Computed values

* Th2InGe2 (P4/mbm), (001) surface: RPBE E_ads(dissociated CH4, adjacent fragments, RPBE) -0.59 eV
* ThCu2Sn2(112) surface (P4/nmm): RPBE E_ads(dissociated CH4, adjacent fragments, RPBE) 0.30 eV